Simulation summary

compound & space group & case & theory & result \\
\hline
orthorhombic ordered Sn$_{0.5}$Ge$_{0.25}$Si$_{0.25}$O$_2$ & Cmm2, No. 35 & -3.6% biaxial strain in (010), no Poisson relaxation & DFT (PBEsol) & average distance from each atom to its closest neighbor 1.829 Å; shortest bond length from Si to its first coordination sphere 1.740 Å; distance from silicon to the furthest atom in its first coordination sphere 1.844 Å \\
monoclinic indium gallium aluminum arsenide (InGaAlAs$_3$) & Cm, No. 8 & at the lattice parameters of InGaAlP$_3$ & DFT (PBEsol) & average distance from each atom to its closest neighbor 2.389 Å; ⟨d⟩ from the As site to its 4 NNs 2.423 Å \\
rhombohedral intermetallic Cu$_3$Rh & R$\bar{3}$m, No. 166 & at the lattice parameters of Ru$_3$Rh & DFT (PBE) & average distance from each atom to its closest neighbor 2.675 Å; ⟨d⟩ from the Cu site to its 12 NNs 2.692 Å \\
magnesium bromide (MgBr$_2$) & - & 2D slab & r2SCAN meta-GGA & average distance from each atom to its closest neighbor 2.508 Å; thickness d from the bottommost to the topmost atom 2.990 Å; a-axis length 4.028 Å; ⟨d⟩ from the Mg site to its 4 NNs 2.508 Å \\
tetragonal cerium titanium tin antimonide (CeTi$_2$Sn$_2$Sb) & P4mm, No. 99 & at the lattice parameters of CeTi$_2$Ge$_2$Sb & DFT (PBE) & average distance from each atom to its closest neighbor 2.843 Å; avg. 1NN shell distance (Sn site) 2.847 Å \\
rhombohedral ordered Ge$_{0.75}$Si$_{0.25}$ & R$\bar{3}$m, No. 166 & +1.5% biaxial strain in (0001), no Poisson relaxation & DFT (PBE) & average distance from each atom to its closest neighbor 2.461 Å; shortest bond length from Si to its first coordination sphere 2.372 Å; distance from silicon to the furthest atom in its first coordination sphere 2.478 Å \\
Ge2Si & C2/m & +1% biaxial strain in the (001) plane, other dimensions held & DFT (PBEsol) & average distance from each atom to its closest neighbor 2.405 Å; shortest bond length from Si to its first coordination sphere 2.368 Å; distance from silicon to the furthest atom in its first coordination sphere 2.430 Å \\
NbW2Mo & Pmmm & +2.25% shear strain between [100] and [001] & DFT (PBEsol) & average distance from each atom to its closest neighbor 2.726 Å; shortest bond length from W to its first coordination sphere 2.726 Å; distance from tungsten to the furthest atom in its first coordination sphere 2.784 Å \\
orthorhombic ordered Hf$_{0.25}$Ti$_{0.75}$O$_2$ & Amm2, No. 38 & at the lattice parameters of HfZr$_3$O$_8$ & DFT (PBEsol) & average distance from each atom to its closest neighbor 1.949 Å; ⟨d⟩ from the Ti site to its 4 NNs 1.953 Å \\
Re1 S2 Se2 W1 & - & 2D slab, at the lattice parameters of NbWS$_2$Se$_2$ & DFT (PBEsol) & average distance from each atom to its closest neighbor 2.428 Å; thickness d from the bottommost to the topmost atom 3.244 Å; ⟨d⟩ from the Re site to its 6 NNs 2.454 Å \\
TiF3 & - & sheet, +2% biaxial strain in its plane & r2SCAN meta-GGA & average distance from each atom to its closest neighbor 2.001 Å; thickness d from the bottommost to the topmost atom 2.011 Å; shortest bond length from F to its first coordination sphere 2.001 Å; distance from fluorine to the furthest atom in its first coordination sphere 2.001 Å \\
RuFeNiAl & F-43m & +1.6% uniaxial strain along [111], other dimensions held & DFT (PBE) & average distance from each atom to its closest neighbor 2.550 Å; shortest bond length from Al to its first coordination sphere 2.548 Å; distance from aluminum to the furthest atom in its first coordination sphere 2.595 Å \\
molybdenum oxide (MoO$_2$) & - & 2D slab & DFT (PBEsol) & average distance from each atom to its closest neighbor 2.021 Å; thickness d from the bottommost to the topmost atom 2.434 Å; a-axis length 2.795 Å; ⟨d⟩ from the Mo site to its 6 NNs 2.021 Å \\
Na2VOsO6 & R-3m & on the lattice of Na2NbOsO6 & DFT (PBEsol) & average distance from each atom to its closest neighbor 2.089 Å; ⟨d⟩ from the V site to its 6 NNs 1.927 Å \\
molybdenum sulfide (MoS$_2$) & - & 2D slab & DFT (PBEsol) & average distance from each atom to its closest neighbor 2.393 Å; thickness d from the bottommost to the topmost atom 3.119 Å; a-axis length 3.144 Å; ⟨d⟩ from the S site to its 3 NNs 2.393 Å \\
AgAlTe2 & I-42d & +3% uniaxial strain along [100], other dimensions held & DFT-LDA & average distance from each atom to its closest neighbor 2.661 Å; shortest bond length from Ag to its first coordination sphere 2.741 Å; distance from silver to the furthest atom in its first coordination sphere 2.743 Å \\